First-principles data

Cs2KC2O6 in C2/m, #12
functional: r2SCAN
density of states at the Fermi level: 0.80 per eV per atom

Al5InCa4Sr in P-6m2, #187
functional: r2SCAN
zz component of the Sr electric-field-gradient tensor in its principal axis system: -2.96 ×10²¹ V/m²
asymmetry parameter η of the Sr EFG tensor: 0.00
modulus of the strontium nuclear quadrupole coupling e²Qq/h: 21.8 MHz
position of the highest-frequency peak in the strontium NQR spectrum: 3.64 MHz
zz component of the In electric-field-gradient tensor in its principal axis system: 5.44 ×10²¹ V/m²
asymmetry parameter η of the In EFG tensor: 0.00